{"formula": "CaTiO2Te", "sg": "P3m1", "case": "(11-20) surface, 5.5 Å film", "xc": "r2SCAN", "calculated band gap [eV]": 1.01}
{"formula": "B3P2Sb", "sg": "P3m1", "case": "(11-20) slab, t_film = 8.5 Å", "xc": "HSE06@PBE", "calculated band gap [eV]": 0.81}
{"formula": "CoGeIrSi", "sg": "P21", "case": "(100) slab, t_film = 9.4 Å", "xc": "PET-MAD-S 1.6 (machine-learned potential)", "E_surf [J/m^2]": 1.28}
{"formula": "CsI", "sg": "Fm-3m", "case": "(001) surface, 15.3 Å film", "xc": "HSE06@PBE", "calculated band gap [eV]": 4.87, "measured": "bulk CsI (Pm-3m): band gap 6.4 eV (host lattice of activated phosphor)"}
{"formula": "MgO (magnesium monoxide)", "case": "film with its surfaces parallel to the (10-10) planes, thickness ≈ 14 Å, Cu substituted for the outermost Mg", "xc": "PBEsol", "average nearest-neighbour interatomic distance [angstrom]": 1.925, "z_max − z_min of the atomic positions [angstrom]": 12.16, "nearest-neighbour separation between a substitutional atom and the host film [angstrom]": 1.833}
{"formula": "wurtzite MgTe", "sg": "P63mc", "case": "(11-20) surface, 11.5 Å film", "xc": "PBE", "E_surf [J/m^2]": 0.29}
{"formula": "N3NbTa5", "sg": "Cm", "xc": "PBE", "length of lattice vector a [angstrom]": 5.309, "lattice parameter b [angstrom]": 9.217, "lattice parameter c [angstrom]": 4.964}
{"formula": "Sb2SSeTe", "sg": "R3m", "case": "sheet, 2 layers", "xc": "LDA", "remark": "doubtful", "ionization potential (IP) [eV]": 4.64}
{"formula": "Al3Ga3InP7", "sg": "Cm", "xc": "PET-MAD-S 1.6+D3(BJ) (machine-learned potential)", "incompressibility [GPa]": 80}
{"formula": "Sr2CuO3 (distrontium copper trioxide)", "sg": "Immm", "case": "neutral antisite strontium on the copper sublattice (Sr_Cu), vs. pure elements, 30 atoms/cell", "xc": "PBE", "ΔEf [eV]": -1.02}
{"formula": "GaInN2", "sg": "P3m1", "case": "neutral nitrogen vacancy (V_N) (next to 1 Ga and 3 In), vs. pure elements, 36 atoms/cell", "xc": "MACE-MPA-0 (machine-learned potential)", "ΔEf [eV]": 1.08}
{"formula": "Mn2V2O7 (manganese(II) pyrovanadate)", "sg": "C2/m", "xc": "AM05", "magnetic moment [μB/atom]": 0.91}